compound & space group & system & method & remark & result \\
\hline
V_OH defect (one H inside an O vacancy) in a-In-Ga-Zn-O with In:Ga:Zn = 5:1:6 & - & mean over 3 sites with 1 In + 1 Ga + 1 Zn around the site, Fermi level at the conduction band minimum, against ½O2 and ½H2 & hybrid DFT (HSE06) & a learned potential made the glass; not checked against measurements & formation energy in charge state +1 2.38 eV \\
4H-carborundum & P6₃mc & aluminum-on-silicon substitution next to a hydrogen interstitial, lowest-energy configuration for each charge state & hybrid DFT (HSE06) & the pair may not be bound; not checked against measurements & trace of the relaxation volume tensor for q = -2, EF at the VBM 6.7 Å^3; relaxation volume ΔV_rel of the -2 charge state, Fermi energy at the conduction band edge 5.9 Å^3; change in formation energy per unit tensile biaxial strain in the (001) plane for charge state -2 with the Fermi level at the valence band maximum -87 meV/%; strain sensitivity of the defect formation energy under [100] uniaxial tensile stress, signed minimum over orientations (q = -2, Fermi level at VBM) -40 meV/%; maximum strain derivative of the defect formation energy over orientations, uniaxial tension along [100], charge state -2, Fermi level at the VBM -32 meV/% \\
cubic tantalum metal (Ta) & Im3̄m & sheared along [1̄1̄1] on (112), cell otherwise free to relax & DFT (r2SCAN) & - & strain perpendicular to the slip plane at a shear strain of 1.4% 0.1 %; strain perpendicular to the slip plane at a shear strain of 3.5% 0.3 %; strain perpendicular to the slip plane at a shear strain of 7% 0.6 %; strain perpendicular to the slip plane at a shear strain of 10.5% 0.9 %; strain perpendicular to the slip plane at a shear strain of 14% 0.8 % \\
antipolar Pbca-HfO₂ with 18.8% of the host cations replaced by scandium and 4.69% of the oxygen sites left vacant to compensate & - & unstressed, disorder represented by a single Hf₂₆Sc₆O₆₁ quasirandom cell & HSE06 on r²SCAN+rVV10 geometries & not checked against measurements; the polar phase is strongly distorted; a more distorted form of the stress-free polar phase is lower & shift of the highest occupied level from its position in the polar Pca2_1 phase, using anion alignment -0.18 eV; E_CBM − E_CBM(polar Pca21 phase), aligned at the anions -0.22 eV \\
aqueous cleavage of the Si-H bond of Si(OH)-H on an edge of a ten-atom cage cut from silicon and capped with H, as on a (100) face (a cluster model of silicon) by HF2⁻ & - & explicit solvation by 3 further H2O, 1 mol dm⁻³ etchant, by an associative mechanism & ωB97M-V/SMD//B3LYP-D4 & this method missed its lab check & effective activation Gibbs energy at 25 °C (maximum rise above the lowest preceding minimum, reactants included) 75.6 kJ/mol; common logarithm of the transition-state theory (TST) rate per bond per second in 1 molar etchant at 25 °C -0.5; log k2 (Eyring, per bond, k2 in M⁻¹ s⁻¹, 25 °C, infinite dilution) -0.5 \\
β-Si₃N₄(0001) surface terminated with 6.0 NH₂ and 6.0 NH per nm² & - & band of the Si-N stretch of NH2 bonded to Si (mixed with the motion of the slab's own bonds; 3 modes per cell) at the reacting site before the step N-H* + MoCl5 → N-MoCl4* + HCl, lateral cell size 1.5 nm² & DFT (PBEsol) & such values missed their lab check in r2SCAN+rVV10 & mean harmonic wavenumber weighted by IR intensity 821 1/cm \\
gas-phase reaction GaF3(NHMe2) → GaF3 + HNMe2 & - & - & PBE0-D3(BJ) & this method missed its lab check & bond strength as the dissociation enthalpy at T = 298 K 172.7 kJ/mol; ΔS(298 K, 1 bar) for the reaction 156 J/(mol K) \\
atomic Ni adsorbed on the Al-terminated (111) facet of NiAl (structure type CsCl) & - & non-reconstructed surface, lowest-γ termination & RPBE + transition-state theory with r²SCAN vibrations & the same calculation in r2SCAN missed its lab check on pure metals' adatoms; this ideal face wouldn't be stable in equilibrium & log10 of the defect diffusivity in cm²/s at 300 °C -13.6 \\
C at the Mo/TiN coincidence phase boundary, (110) plane of Mo against the N-terminated (111) plane of TiN & - & 1 solute per 0.98 nm², 14:13 surface unit cell match, twist angle 0.8°, TiN strain 0.2% and -2.7% & DFT (PBEsol) & the same calculation in r2SCAN missed its lab check; an idealized interface, with no sites tried inside the TiN; the fracture surfaces are metastable & Δ(2γ_int) per solute atom in the Rice-Wang model, solute on the TiN fracture surface (negative = embrittling) -0.40 eV \\
germanium (Ge) & - & monovacancy next to a fluorine interstitial, at the measured lattice, charge -2, spin 1/2, about C1 symmetry, nucleus: Ge with 4 Ge at 2.46 to 2.54 Å, 5.61 Å from the atom with the most spin & PBEsol on HSE06 geometries & probably depends on the cell's size; sensitive to the k-mesh & ∫(ρ↑ − ρ↓) dV over the atom's Voronoi cell 0.052 electrons \\
second transition state in the aqueous cleavage of the Si-Si bond of SiHF2-SiH3 (a cluster model of silicon) by water & - & 3 further explicit waters, in pure water, associative path; at this point: Si-Si breaks and 3 H transfers & ωB97M-V/SMD//B3LYP-D4 & - & WBI of the Si–Si bond to the leaving group 0.26; IAO charge on the central Si atom 1.70 e; leaving Si atom charge (IAO) -0.23 e \\
amorphous SiO₂ surface bearing 4.1 OH groups per nm² & - & reaction [CH3O3S]* + Hf(NMe2)4 → NMe2* + [CH3O3S]Hf(NMe2)3 (Hf(NMe2)4 = tetrakis(dimethylamido)hafnium) at a full inhibitor layer of methanesulfonic acid (bound by MeSO3H + OH* → CH3SO3* + H2O; 3.4 per nm²), less one molecule per cell,, lateral cell area: 1.45 nm² & rev-vdW-DF2//r²SCAN+rVV10 & not checked against measurements; one patch of a glass that a learned potential made; the separated products may be too high; the slab has a lower form & overall reaction energy, separated reactants to separated products -0.69 eV \\
SiMe2(NMe2)2 adsorbed on bare Si0.5Ge0.5(100), with buckled dimers (p(2×2)) & - & coverage 0.82 per nm², reacted: split into SiC4H12N (on Ge and Si) and C2H6N (on Si), 1 Si-N bond opened & ωB97M-V//r²SCAN+rVV10 & the same calculation in r2SCAN+rVV10 missed its lab check; one random arrangement of the alloy; other products may be lower & E_ads for reactive adsorption from the gas phase (negative if exothermic) -3.06 eV \\
amorphous InGaZnO4 (cooled at 3 K/ps) & - & O atom (bonded to 1 In and 2 Ga; to 2 Ga and 1 Zn without the defect; 1.94 Å from the defect) at an O vacancy (charge +2; the missing O was bonded to 2 Ga and 2 Zn; nearest metals Ga at 2.1 Å, Zn at 2.2 Å, Zn at 2.3 Å, Ga at 2.3 Å and In at 3.4 Å) & DFT (r2SCAN) & not checked against measurements; a learned potential made the glass; without the cell's charged background, about 0.2 eV higher per unit of positive charge; with the core hole its sign may differ & initial-state chemical shift of the O 1s binding energy from its mean in the defect-free film 0.01 eV; initial-state ΔBE(O 1s) vs. the same atom without the defect 0.31 eV \\
reaction Ir(CO)(N₂)(g) → Ir(N₂)(g) + CO(g) & - & - & CCSD(T)//ωB97X-D3(BJ) & not checked against measurements & ΔE_diss(0 K) 2.82 eV \\
amorphous In-Ga-Zn-O (In:Ga:Zn = 4:1:1) & - & O atom (bonded to 2 In and 1 Zn; to 3 In and 1 Zn without the defect; 2.65 Å from the defect) at an O vacancy (charge +2; the missing O was bonded to 3 In and 1 Zn; nearest metals In at 2.4 Å, In at 2.6 Å, Zn at 2.6 Å, In at 2.7 Å and In at 3.3 Å) & DFT (r2SCAN) & such values missed their lab check; a learned potential made the glass & ¹⁷O QCC (C_Q) 4.19 MHz; quadrupolar asymmetry parameter ηQ 0.26 \\
the reaction NiI* → Ni* + I* on Ni(111) & - & - & RPBE//rev-vdW-DF2 & - & ETS − EIS, with the adsorbed reactant as initial state 0.16 eV \\
interstitial H in amorphous Ga-Zn oxide (Ga:Zn = 5:1) & - & 174-atom sample no. 7 & HISS & a learned potential made the glass; not checked against measurements & (+1/-1) transition level below the conduction band minimum (most stable site for each charge state, hydride only for charge -1) -0.06 eV; (+1/-1) charge transition level below the conduction band minimum, between the most stable site of each charge state 0.08 eV \\
gaseous FeF2(CO)4 & - & name: tetracarbonyldifluoroiron & r²SCAN-D4//ωB97X-D3(BJ) & not checked against measurements & vertical detachment energy of the rearranged anion 3.53 eV \\
amorphous In-Ga-Zn-O (In:Ga:Zn = 3:2:1) & - & O atom (neighbours In at 2.19 Å (which has 6 O), In at 2.19 Å (5 O), In at 2.23 Å (5 O), In at 2.50 Å (6 O), In at 2.54 Å (5 O); 2.64 Å from the defect) at interstitial H (charge -1; as H on metal; nearest metals In at 1.7 Å, In at 2.0 Å, Ga at 2.6 Å, Ga at 2.7 Å and Ga at 3.5 Å) & HSE06 on r²SCAN geometries & such values missed their lab check; a learned potential made the glass; usually not the lowest form at this charge & ¹⁷O QCC (C_Q) 2.95 MHz; quadrupolar asymmetry parameter ηQ 0.18 \\
amorphous In-Ga-Zn-O (In:Ga:Zn = 2:1:1) & - & In atom (bonded to 5 O at 2.05 to 2.29 Å), sample 3, generated by quenching, no defect introduced & HSE06 on r²SCAN geometries & such values missed their lab check, which had only other elements; a learned potential made the glass & nuclear quadrupole interaction constant C_Q(¹¹⁵In) 181 MHz \\
Au & Fm-3m & free-standing 1.52 nm diameter [110] nanowire, 30 atoms per repeat & RPBE on rescaled r²SCAN geometries & this method missed its lab check on elements' work functions & work function Φ 4.95 eV \\
the reaction OCCHCO* → CHCO* + CO* on Co(0001) & - & - & harmonic transition-state theory on r²SCAN+rVV10//rev-vdW-DF2 & the same calculation in rev-vdW-DF2 missed its lab check on barriers & base-10 logarithm of the forward reaction rate constant in s⁻¹ at 200 °C 8.6; base-10 logarithm of the forward reaction rate constant in s⁻¹ at 300 °C 9.5; base-10 logarithm of the forward reaction rate constant in s⁻¹ at 400 °C 10.1; base-10 logarithm of the per-site reverse rate constant in s⁻¹ at 300 °C and unit coverages 1.4 \\
CH₂CHCH* → C₂H₂* + CH₂* step on Si-terminated RhSi(011), MnP prototype, with b < a < c & - & - & rev-vdW-DF2 & not checked against measurements & ΔEr (each adsorbed species calculated separately) 0.66 eV \\